Simulation summary

[r2SCAN] AuIrS4 [P2/m]: formation energy = -0.33 eV/atom
[r²SCAN+U] Co3Mn3Nb2O16 [P1]: elastic constant (C45) = -0.5 GPa, elastic constant (C46) = -0.3 GPa, elastic constant (C56) = -1.0 GPa
[r²SCAN shifted to the HSE06 gap] orthorhombic TaAuS3 [Pnma]: refractive index at long wavelengths = 3.20, electronic permittivity = 10.3, refractive index at 589 nm = 3.23, birefringence at long wavelengths = 0.340, birefringence at 589 nm = 0.663, onset of direct absorption at 1 per μm = 0.97 eV
[r2SCAN] tetragonal In5PdCa [P4/mmm]: volume = 23.8 Å³/atom